Computed values

TM predicts that a film, in (010) orientation, of Ir2Pt (thickness ~12 Å, Co replacing the outermost Ir atoms) has a magnetic moment per atom of 0.43 μB/atom. DFT-PBEsol predicts that the FeTa2O6(010) surface (#12) (t_film = 7.5 Å) has a magnetic moment per atom of 0.44 μB/atom.